Calculated properties

decomposition of adsorbed cyclo[CH2CH2CH2CHCHCH] to adsorbed 1,3-cyclohexadiene and adsorbed H on Ru(0001), chd: 1,3-cyclohexadiene by harmonic transition-state theory on rev-vdW-DF2 (remark: this method missed its lab check on barriers) -> log10 of the forward rate constant in s⁻¹ at 200 °C 9.4, log10 of the forward rate constant in s⁻¹ at 300 °C 10.1, log10 of the forward rate constant in s⁻¹ at 400 °C 10.6, log10(k_rev/s⁻¹) at 300 °C, per site at unit coverages 6.6
CH3CCHC(CH3)O* + O* -> CH3CCHC(CH2)O* + OH* on Mo (110) by harmonic transition-state theory on r2SCAN+rVV10//rev-vdW-DF2 (remark: the same calculation in rev-vdW-DF2 missed its lab check on barriers) -> log10 of the forward rate coefficient in s⁻¹ per surface site at 200 °C, for unit coverages of the reactants -0.7, log10 of the forward rate coefficient in s⁻¹ per surface site at 300 °C, for unit coverages of the reactants 1.6, log10 of the forward rate coefficient in s⁻¹ per surface site at 400 °C, for unit coverages of the reactants 3.3, log10(k_rev/s⁻¹) at 300 °C, per site at unit coverages 6.2